Relaxed structures from a DFT study of these cases:
- rutile TiO2 with 1 C for Ti in 16 formula units; stress-free
- anatase TiO2 with 1 C for Ti in 16 formula units; stress-free
- α-PbO2-type TiO2 with 1 C for Ti in 16 formula units; stress-free

They can include metastable forms, forms that only their symmetry keeps from distorting, and reference structures, such as a clean host or a free molecule. Many lattices were held, and may come from another functional. Learned potentials proposed many of the starting structures, and made any amorphous part.

A crystal, started in the rutile structure (Ti15CO32), relaxed in PBEsol with the lattice free:
{"group": "Cm", "cell": {"a": 12.986, "b": 11.751, "c": 9.191, "beta": 134.67}, "sites": [["C", "2a", 0.492, 0.5, 0.1218], ["O", "2a", 0.0179, 0.5, 0.9905], ["O", "2a", 0.021, 0, 0.0136], ["O", "2a", 0.0236, 0.5, 0.4932], ["O", "2a", 0.0262, 0, 0.4992], ["O", "2a", 0.2094, 0.5, 0.99], ["O", "2a", 0.2115, 0, 0.9891], ["O", "2a", 0.2175, 0.5, 0.4928], ["O", "2a", 0.2275, 0, 0.5069], ["O", "4b", 0.0133, 0.2434, 0.4731], ["O", "4b", 0.0252, 0.2476, 0.9973], ["O", "4b", 0.2114, 0.2462, 0.4774], ["O", "4b", 0.2254, 0.2524, 0.0038], ["O", "4b", 0.2596, 0.3567, 0.7745], ["O", "4b", 0.2724, 0.3779, 0.2993], ["O", "4b", 0.2738, 0.1275, 0.8], ["O", "4b", 0.2742, 0.1226, 0.2977], ["O", "4b", 0.465, 0.1255, 0.1852], ["O", "4b", 0.4688, 0.374, 0.6928], ["O", "4b", 0.4706, 0.1286, 0.6883], ["O", "4b", 0.479, 0.4041, 0.1777], ["Ti", "2a", 0.3744, 0.5, 0.5013], ["Ti", "2a", 0.3762, 0, 0.5027], ["Ti", "2a", 0.3816, 0, 0.0185], ["Ti", "4b", 0.1199, 0.3749, 0.4922], ["Ti", "4b", 0.1239, 0.3816, 0.9953], ["Ti", "4b", 0.1294, 0.1341, 0.9937], ["Ti", "4b", 0.132, 0.1247, 0.5166], ["Ti", "4b", 0.3652, 0.2494, 0.4844], ["Ti", "4b", 0.3698, 0.2591, 0.9777]]}

A crystal, started in the rutile structure (Ti15CO32), relaxed in r2SCAN+rVV10 with the lattice free:
{"group": "Cm", "cell": {"a": 12.959, "b": 11.787, "c": 9.175, "beta": 134.67}, "sites": [["C", "2a", 0.491, 0.5, 0.121], ["O", "2a", 0.0177, 0.5, 0.9895], ["O", "2a", 0.0196, 0, 0.0125], ["O", "2a", 0.0231, 0.5, 0.4927], ["O", "2a", 0.0262, 0, 0.4995], ["O", "2a", 0.2101, 0.5, 0.9901], ["O", "2a", 0.2115, 0, 0.9891], ["O", "2a", 0.2177, 0.5, 0.4931], ["O", "2a", 0.228, 0, 0.508], ["O", "4b", 0.013, 0.2436, 0.4727], ["O", "4b", 0.0253, 0.2477, 0.9974], ["O", "4b", 0.2114, 0.2461, 0.4777], ["O", "4b", 0.2259, 0.2523, 0.0043], ["O", "4b", 0.26, 0.3579, 0.7754], ["O", "4b", 0.2721, 0.3779, 0.2992], ["O", "4b", 0.2734, 0.1279, 0.7999], ["O", "4b", 0.2737, 0.1225, 0.2974], ["O", "4b", 0.4656, 0.1251, 0.1856], ["O", "4b", 0.4687, 0.3739, 0.6928], ["O", "4b", 0.4708, 0.1286, 0.6883], ["O", "4b", 0.4789, 0.4046, 0.1779], ["Ti", "2a", 0.3737, 0.5, 0.5004], ["Ti", "2a", 0.3764, 0, 0.5022], ["Ti", "2a", 0.382, 0, 0.0184], ["Ti", "4b", 0.12, 0.3748, 0.4921], ["Ti", "4b", 0.1242, 0.3816, 0.9948], ["Ti", "4b", 0.1296, 0.1339, 0.9942], ["Ti", "4b", 0.132, 0.1246, 0.5166], ["Ti", "4b", 0.3657, 0.2497, 0.4851], ["Ti", "4b", 0.3695, 0.2597, 0.9772]]}

A crystal, started in the rutile structure (Ti15CO32), relaxed in LDA with the lattice free:
{"group": "Cm", "cell": {"a": 12.864, "b": 11.668, "c": 9.105, "beta": 134.71}, "sites": [["C", "2a", 0.4915, 0.5, 0.1214], ["O", "2a", 0.0177, 0.5, 0.9897], ["O", "2a", 0.0204, 0, 0.0126], ["O", "2a", 0.0229, 0.5, 0.4927], ["O", "2a", 0.0253, 0, 0.4983], ["O", "2a", 0.211, 0.5, 0.9905], ["O", "2a", 0.2116, 0, 0.9884], ["O", "2a", 0.2176, 0.5, 0.4929], ["O", "2a", 0.2272, 0, 0.5063], ["O", "4b", 0.0123, 0.2436, 0.4721], ["O", "4b", 0.0256, 0.2479, 0.998], ["O", "4b", 0.2111, 0.2461, 0.4769], ["O", "4b", 0.2266, 0.2523, 0.0049], ["O", "4b", 0.2596, 0.357, 0.7752], ["O", "4b", 0.272, 0.3781, 0.2989], ["O", "4b", 0.2734, 0.1221, 0.297], ["O", "4b", 0.2736, 0.1274, 0.7997], ["O", "4b", 0.4653, 0.1257, 0.1855], ["O", "4b", 0.4687, 0.3736, 0.6931], ["O", "4b", 0.4711, 0.1289, 0.6889], ["O", "4b", 0.4791, 0.4039, 0.1782], ["Ti", "2a", 0.3737, 0.5, 0.5001], ["Ti", "2a", 0.3763, 0, 0.502], ["Ti", "2a", 0.3809, 0, 0.0166], ["Ti", "4b", 0.1203, 0.3749, 0.4927], ["Ti", "4b", 0.1243, 0.3814, 0.9948], ["Ti", "4b", 0.1294, 0.1337, 0.9944], ["Ti", "4b", 0.1313, 0.1247, 0.515], ["Ti", "4b", 0.3661, 0.2498, 0.4855], ["Ti", "4b", 0.3705, 0.2586, 0.98]]}

A crystal, started in the rutile structure (1 C, 32 O and 15 Ti atoms), loosely relaxed in PBEsol with the lattice free:
48
Lattice="4.5801 4.6025 5.8754 4.5802 4.6024 -5.8755 -4.6104 4.6328 -5.8753" pbc="T T T"
O -1.407 7.828 -8.889
O 1.399 10.587 -8.889
Ti 2.275 6.941 -7.391
O 0.872 8.376 -7.397
Ti -2.327 6.919 -7.314
O 1.387 6.043 -5.922
O 3.166 7.828 -5.922
Ti 0.104 9.149 -5.922
O 3.362 12.469 -5.923
O 5.255 12.85 -4.795
O -0.895 5.542 -4.488
Ti -2.327 6.917 -4.531
Ti 2.274 6.939 -4.451
O 3.654 10.128 -4.482
O 0.923 3.722 -4.443
O 5.445 8.308 -4.411
O 0.872 8.376 -4.448
O 3.59 5.647 -4.239
O -1.505 3.32 -3.062
Ti 4.447 4.626 -3.092
Ti -0.045 4.683 -2.959
O -1.407 7.828 -2.957
Ti 4.537 9.286 -2.974
O 1.399 10.586 -2.956
O 5.881 10.701 -3.03
O 1.301 6.099 -2.94
O 3.075 7.922 -2.907
O 0.864 3.708 -1.558
Ti 6.797 6.838 -1.622
O -0.928 5.528 -1.487
O 3.694 5.515 -1.546
Ti 2.389 6.829 -1.512
O 5.501 8.327 -1.529
O 3.684 10.146 -1.481
O 0.675 8.247 -1.174
O 1.45 1.5 -0.047
O 3.209 3.262 -0.047
Ti 0.025 4.579 -0.028
O 1.424 5.95 -0.047
O 6.002 6.083 -0.048
O 3.197 7.803 -0.047
C 0.042 8.13 -0.047
Ti 4.609 9.199 -0.03
Ti 2.388 6.828 1.42
O 3.694 5.515 1.451
Ti 6.797 6.836 1.528
Ti 4.447 4.626 2.998
O 3.589 5.647 4.144

A crystal, started in the columbite structure (1 C, 32 O and 15 Ti atoms), relaxed in PBEsol with the lattice free:
48
Lattice="4.5814 5.4954 0.0055 4.5545 -5.4731 0.0188 -0.0261 0.012 -9.7627" pbc="T T T"
O 3.292 -3.388 -9.355
O 3.514 -0.636 -9.359
O 8.122 -0.599 -9.361
O 3.439 2.161 -9.179
Ti 6.992 -1.873 -8.553
Ti 2.301 -1.799 -8.55
Ti 4.559 0.94 -8.532
Ti 4.485 -4.482 -8.428
O 1.028 -0.62 -7.759
O 5.803 -3.39 -7.688
O 5.632 -0.714 -7.729
O 5.834 2.105 -7.692
O 3.328 -2.086 -6.934
O 3.546 0.648 -6.889
O 8.103 0.684 -6.889
O 3.329 3.434 -6.892
Ti 4.635 -0.991 -6.154
Ti 2.283 1.767 -6.083
Ti 6.788 1.832 -6.082
Ti 4.628 4.53 -6.133
O 1.046 0.632 -5.27
O 5.638 0.641 -5.297
O 5.818 3.4 -5.268
O 5.809 -2.121 -5.21
O 3.331 -3.388 -4.464
O 3.545 -0.66 -4.515
O 8.101 -0.609 -4.476
O 3.283 2.086 -4.455
Ti 4.468 -4.604 -3.679
Ti 4.568 0.952 -3.662
Ti 6.907 -1.775 -3.612
Ti 2.341 -1.743 -3.644
O 5.644 -0.659 -2.858
O 1.068 -0.627 -2.861
O 5.821 2.097 -2.836
O 5.725 -3.409 -2.494
O 3.583 0.596 -2.14
O 3.448 3.461 -2.131
O 3.314 -2.1 -2.04
O 8.077 0.663 -2.046
Ti 4.426 -0.72 -1.324
Ti 4.562 4.51 -1.284
C 5.722 -3.434 -1.192
Ti 6.812 1.829 -1.231
O 5.797 -2.303 -0.552
O 1.025 0.943 -0.562
O 5.642 0.621 -0.402
O 5.856 3.433 -0.397

A crystal, started in the columbite structure (1 C, 32 O and 15 Ti atoms), loosely relaxed in r2SCAN+rVV10 with the lattice free:
48
Lattice="4.5775 5.4952 0.0072 4.5509 -5.4731 0.0183 -0.0274 0.01 -9.7678" pbc="T T T"
O 3.296 -3.383 -9.364
O 3.502 -0.629 -9.365
O 8.111 -0.596 -9.369
O 3.438 2.166 -9.201
Ti 6.982 -1.873 -8.559
Ti 2.297 -1.798 -8.552
Ti 4.548 0.948 -8.538
Ti 4.482 -4.482 -8.438
O 1.03 -0.619 -7.759
O 5.795 -3.387 -7.693
O 5.629 -0.711 -7.732
O 5.824 2.109 -7.694
O 3.327 -2.092 -6.938
O 3.537 0.644 -6.897
O 8.093 0.677 -6.898
O 3.327 3.426 -6.898
Ti 4.632 -0.993 -6.154
Ti 2.281 1.764 -6.085
Ti 6.784 1.824 -6.085
Ti 4.62 4.525 -6.132
O 1.048 0.625 -5.27
O 5.635 0.635 -5.296
O 5.807 3.391 -5.268
O 5.798 -2.129 -5.206
O 3.332 -3.388 -4.471
O 3.537 -0.655 -4.518
O 8.089 -0.607 -4.476
O 3.283 2.089 -4.459
Ti 4.465 -4.602 -3.68
Ti 4.56 0.955 -3.659
Ti 6.898 -1.776 -3.605
Ti 2.335 -1.744 -3.649
O 5.642 -0.654 -2.855
O 1.068 -0.626 -2.861
O 5.815 2.101 -2.833
O 5.726 -3.407 -2.491
O 3.574 0.594 -2.139
O 3.445 3.451 -2.126
O 3.316 -2.104 -2.048
O 8.071 0.658 -2.046
Ti 4.415 -0.724 -1.32
Ti 4.556 4.503 -1.283
C 5.725 -3.434 -1.192
Ti 6.805 1.823 -1.229
O 5.786 -2.305 -0.554
O 1.04 0.946 -0.563
O 5.642 0.615 -0.398
O 5.851 3.428 -0.394

A crystal, started in the columbite structure (1 C, 32 O and 15 Ti atoms), loosely relaxed in LDA with the lattice free:
48
Lattice="4.5383 5.4394 0.0071 4.5148 -5.4199 0.0172 -0.0261 0.0092 -9.6899" pbc="T T T"
O 3.265 -3.357 -9.289
O 3.483 -0.633 -9.285
O 8.05 -0.592 -9.291
O 3.401 2.135 -9.122
Ti 6.914 -1.861 -8.502
Ti 2.274 -1.791 -8.482
Ti 4.519 0.922 -8.471
Ti 4.447 -4.451 -8.37
O 5.582 -0.704 -7.676
O 1.017 -0.614 -7.703
O 5.75 -3.354 -7.639
O 5.778 2.085 -7.636
O 3.297 -2.072 -6.878
O 3.513 0.637 -6.838
O 8.028 0.668 -6.833
O 3.29 3.392 -6.842
Ti 4.591 -0.974 -6.102
Ti 4.575 4.483 -6.082
Ti 2.266 1.759 -6.044
Ti 6.734 1.816 -6.032
O 5.585 0.628 -5.256
O 5.752 -2.107 -5.168
O 1.036 0.621 -5.234
O 5.764 3.362 -5.223
O 3.512 -0.652 -4.481
O 3.304 -3.353 -4.432
O 8.026 -0.607 -4.441
O 3.253 2.065 -4.424
Ti 4.445 -4.562 -3.657
Ti 6.842 -1.77 -3.58
Ti 2.318 -1.737 -3.616
Ti 4.525 0.937 -3.631
O 1.059 -0.617 -2.839
O 5.589 -0.649 -2.835
O 5.771 2.081 -2.817
O 5.682 -3.375 -2.482
O 3.537 0.595 -2.12
O 3.413 3.414 -2.111
O 3.291 -2.087 -2.021
O 8.008 0.651 -2.029
Ti 4.386 -0.709 -1.306
Ti 4.519 4.467 -1.269
C 5.679 -3.402 -1.186
Ti 6.76 1.811 -1.222
O 1.017 0.928 -0.56
O 5.747 -2.278 -0.549
O 5.594 0.608 -0.397
O 5.802 3.397 -0.393
